When Li$_8$Sn [No. 139] is calculated with DFT-r2SCAN, the formation energy per atom is -0.2 eV atom⁻¹.